First-principles data

VSb3Se8 (space group R-3m)
functional: LDA
density of electronic states g(E) within roughly 0.4 eV on either side of the Fermi level: 0.419 states/eV per atom
spin polarisation near the Fermi level: 13.47 %
maximum spin magnetic moment on a single atom: 0.964 Bohr magnetons

PtNi5Al6 (space group Pmmm), neutral Ni vacancy (site 1 of 3), 24-atom cell
functional: r2SCAN+rVV10
density of electronic states g(E) within roughly 0.4 eV on either side of the Fermi level: 0.401 states/eV per atom

Mg12PtIn3 (space group P4/mmm), neutral In vacancy (site 1 of 2), 32-atom cell
functional: HSE06
density of electronic states g(E) within roughly 0.4 eV on either side of the Fermi level: 0.374 states/eV per atom

Sr2ZnGa4Al3 (space group P-4m2), neutral Al-on-Ga antisite (site 1 of 3), 30-atom cell
functional: HSE12s
density of electronic states g(E) within roughly 0.4 eV on either side of the Fermi level: 0.207 states/eV per atom